Simulation summary

When a v_{Pb}[0] center (next to 6 Se) in rhombohedral Pb4SSe2Te [R3m] (32-atom simulation cell, with respect to the elemental phases) is calculated with SCAN+rVV10 (remark: doubtful: it includes the strain energy of another functional's geometry), the E_form is 2.4 eV.